Computed values

C15b Ni5Zr by DFT (LDA) → largest spin moment on one atom 0.236 μB